First-principles data

Calculations on H in an interstitial position adjacent to H in an interstitial position (H_i–H_i) in ZrSiO4 (I41/amd, tetragonal) (charge -1, spin 1/2, about C1 symmetry, nucleus: H with 1 H at 0.74 Å and 1 Zr at 2.29 Å, part of the defect, 2.74 Å from the atom with the most spin) with HSE06 (remark: this charge is never the stable one) yield a ¹H principal hyperfine coupling constant (smallest in magnitude) of 11.7 MHz, a median-magnitude eigenvalue of A(¹H) of 20.3 MHz and a largest-magnitude principal value of the ¹H hyperfine tensor of 25.2 MHz.
With HSE06, we obtain for a Mn atom occupying a Ga lattice site adjacent to H in an interstitial position (Mn_Ga–H_i) in GaN (charge 0, spin 5/2, about C3v symmetry, nucleus: H with 1 N at 1.01 Å and 1 Mn at 1.90 Å, part of the defect, 1.9 Å from the atom with the most spin) a ¹H principal hyperfine coupling constant (smallest in magnitude) of -18.3 MHz, a median-magnitude eigenvalue of A(¹H) of -18.3 MHz and a largest-magnitude principal value of the ¹H hyperfine tensor of 19.9 MHz.